compound, space group, case, method, remark, result
the reaction H2* → 2 H* on Ir(211) precovered with 2.2 (Cp) per nm², -, 1.82 nm² cell, harmonic transition-state theory on rev-vdW-DF2, this method missed its lab check on clean surfaces' barriers; any barrier to entering the layer is left out; the saddle is mainly another motion than the bond's breaking, "log₁₀ of the reaction probability per gas-surface collision at 300 °C, without blocking by the layer -1.0"
"aqueous cleavage of the Si-O bond of Si(OH)-O at a corner of the cube Si8O12, whose other corners bear H (a cluster model of SiO2) by water (helped by H3PO4)", -, "3 further explicit waters, etchant at 1 mol/L, associative path", ωB97M-V/SMD//B3LYP-D4, "this method missed its lab check; in ωB97M-V/SMD it lies below a neighboring minimum, so is no barrier from that side", Gibbs energy change at 25 °C on going from the separated reactants to transition state 1 (Si-O formation accompanied by 2 H transfers) 86.2 kJ mol⁻¹
non-crystalline In–Ga–Zn oxide with [In]:[Ga]:[Zn] = 4:1:1, -, "O atom (bonded to 3 In and 1 Zn; 3.57 Å from the defect) at interstitial H (charge +1; as a hydroxyl; nearest metals In at 2.5 Å, In at 2.5 Å, In at 2.8 Å, In at 3.0 Å and In at 3.3 Å)", r2SCAN meta-GGA, "not checked against measurements; a learned potential made the glass; without the cell's charged background, about 0.2 eV higher per unit of positive charge; with the core hole its sign may differ", "ΔE_B(O 1s, initial state) with respect to the pristine-film O average 0.31 eV; O 1s binding energy shift without final-state effects, relative to the same atom in the absence of the defect 0.10 eV"
amorphous HfO2 surface carrying 6.7 × 10¹⁴ OH/cm², -, "band of the antisymmetric Hf-O stretch of OH bonded to two Hf (mixed with the Hf-O stretch of O bonded to two Hf; the lower in wavenumber of 2 such; 2 modes per cell) at the reacting site after the step O-HfCl3* + H2O → O-HfCl2(OH)* + HCl (earlier: HfCl4 binds at O-H and loses Cl as HCl), 1.2 nm² cell", rev-vdW-DF2, "not checked against measurements; one small patch, and a learned potential made the glass; the product may have lower forms; less sure, as it couples to atoms that were held", "integrated IR absorption intensity per cell, polarised along the surface normal 3.7 km/mol"
bixbyite In2O3, -, "Ga–vacancy defect pair (GaIn–VIn), on the In site with 6 O neighbours at a mean 2.19 Å and the In site with 6 O neighbours at a mean 2.19 Å, net spin 1 μB at charge 0 and 0 μB at charge -1", DD-r²SCAN, -, mass-weighted displacement ΔQ between charge states 0 and -1 3.34 amu^½ Å; largest single-atom relaxation between charge states 0 and -1 0.14 angstrom
reaction SiH4* → SiH3* + H* on Si-terminated NbSi2(10-12) precovered with 7.8 CH3 per nm², -, 1.53 nm² cell, harmonic transition-state theory on optB88-vdW//rev-vdW-DF2, "the same calculation in rev-vdW-DF2 missed its lab check on clean surfaces' barriers; the surface itself rearranges; the layer rearranges into a higher form than its reference, and a lower one may exist; may include a further rebuilding of the surface; any barrier to entering the layer is left out", "log₁₀ of the reaction probability per gas-surface collision at 300 °C, without blocking by the layer -3.0"
cubic Mo, Im-3m, "O_i–S_Mo defect pair, 108-site supercell, 2.39 Å apart, sharing no host neighbours, O beside 5 Mo", r2SCAN meta-GGA, "not checked against measurements; the interaction reaches far, so further shells and periodic images may matter", pair binding energy (positive when binding is favorable) 1.810 eV
HfZrO4, Pc, "N on O's site next to Y on Hf's site, polar orthorhombic phase, Hf and Zr in alternate (001) planes, charge 0, at a 3-fold site of O, C1 symmetry, local vibrational mode: the only one, an asymmetric O-N-Zr stretch", r2SCAN meta-GGA, "its lab check passed, but had no case like this; may lie within the host's longitudinal optical band", mode frequency (harmonic) 823 cm⁻¹; ν̃_harm (¹⁴N → ¹⁵N at the defect's N) 808 cm⁻¹; harmonic frequency ω with an O atom 1.53 Å away from the defect's N labeled as ¹⁸O instead of ¹⁶O 810 cm⁻¹
"SiCO glass without hydrogen (carbon content 9 at.%, represented by Si42C10O64)", -, "reaction Si-O + HBr → Si-Br + H-O of one molecule with one Si-O bond, mean over 3 typical bonds", r²SCAN+rVV10, this method missed its lab check on reaction energies; the glass is a bond-switching model; at some sites the attacked bond doesn't fully break, "energy of reaction from the separated gas molecule and glass, negative when energetically favored 1.32 eV"
tetragonal Zn2SnO4, P4_122, Cu interstitial (Cu_i), DD-RSH-CAM, a lower state may be missing; the carriers may be the host's own; a charge may not be stable; this method missed its lab check, q_max (stable charge states) 3 e
hexagonal GaN, P6_3mc, "brittle cleavage along a (10-10) sheet of P solutes occupying N lattice sites, wurtzite structure, 1.51 P per nm² or 1 per 4 primitive cells of the plane, neutral cell, cut between atomic planes 1.84 Å apart, with Ga and N outermost on both sides, with P in the crystal before cleaving", r2SCAN meta-GGA, -, QTAIM atomic charge q(P) -1.07 e; nearest P–Ga separation 2.204 angstrom; dilation normal to the plane of the sheet 0.12 angstrom
non-crystalline In–Ga–Zn oxide with [In]:[Ga]:[Zn] = 1:4:1, -, "O atom (bonded to 1 In and 2 Ga at 1.87 to 2.12 Å), defect-free, quenched sample 6", HSE06 on r²SCAN geometries, such values missed their lab check; a learned potential made the glass, NQCC C_Q for ¹⁷O 5.01 MHz